First-principles data

## hexagonal BN, Si-C pair (SiB–CN), at the measured lattice, charge +1, spin 1/2, about Cs symmetry, nucleus: B with 2 N at 1.43 to 1.44 Å and 1 C at 1.51 Å, 1.51 Å from the atom with the most spin, mean of 2 alike
DD-PBE0 on HSE06 geometries results
isotropic hyperfine parameter a for ¹¹B: -20.3 MHz
A_dip(¹¹B) (A∥ = A_iso + 2A_dip): 2.32 MHz
nuclear quadrupole coupling constant of ¹¹B: 4.08 MHz
Voronoi spin population of the atom: 0.026 electrons